DFT results

Y2FeCrO6 in P21/c / r2SCAN, contact part / Fermi contact field at the iron nucleus 27.6 T